First-principles data

MnCl2, sheet, on the lattice of CoCl2 by rVV10 => ionization potential 6.30 eV
molybdenum sulfoselenide, freestanding sheet by GGA-PBE (remark: doubtful) => ionization potential 5.25 eV
ZrSSe, freestanding sheet by GGA-PBE (remark: doubtful) => ionization potential 6.48 eV
Ge2PBr, freestanding sheet by r²SCAN => ionization potential 5.71 eV
CdPbBr4, freestanding sheet by HSE => ionization potential 7.33 eV
BiSbSeTe2, freestanding sheet, +2% in-plane biaxial strain by rSCAN (remark: doubtful) => ionization potential 5.64 eV
Sb2SeTe2, sheet, +2.25% biaxial strain in its plane by GGA-PBEsol (remark: doubtful) => ionization potential 5.62 eV
Sc2SeTe2, freestanding sheet by GGA-PBEsol (remark: doubtful) => ionization potential 5.34 eV